Computed values

| Crystal | Symmetry | Method | Result |
|---|---|---|---|
| SrNiIO6 | C2 | r2SCAN | slope of Eg versus pressure -1.4 meV/GPa; theoretical band gap volume deformation potential 0.14 eV; theoretical volume deformation potential of the minimum direct band gap 0.03 eV; d ln M/d ln V 0.35; inverse volume compressibility 97.6 GPa |
| C14H15NO2 | No. 2 | r2SCAN+rVV10 | slope of Eg versus pressure -62.9 meV/GPa; theoretical band gap volume deformation potential 0.78 eV; theoretical volume deformation potential of the minimum direct band gap 0.50 eV; inverse volume compressibility 12.4 GPa |
| YAg(SeO4)2 | No. 148 | r2SCAN | slope of Eg versus pressure 27.4 meV/GPa; theoretical band gap volume deformation potential -1.02 eV; theoretical volume deformation potential of the minimum direct band gap -0.45 eV; inverse volume compressibility 37.3 GPa |
| BaAu2F12 | No. 215 | r2SCAN | slope of Eg versus pressure -26.8 meV/GPa; theoretical band gap volume deformation potential 0.56 eV; theoretical volume deformation potential of the minimum direct band gap 0.56 eV; inverse volume compressibility 21.0 GPa |